| formula | symmetry | method | average interband contribution to Im(ε) in the 800–2500 nm range |
|---|---|---|---|
| Sn<sub>5</sub>IrCa | P4/mmm | r²SCAN | 47 |